Ba2Pb2Ta3NbO12 (space group I4mm) by BEEF-vdW (remark: doubtful: it includes the strain energy of another functional's geometry) → mixing energy relative to BaPbTa₂O₆ and BaPbNb₂O₆ in the P4/mmm structure -6.284 meV atom⁻¹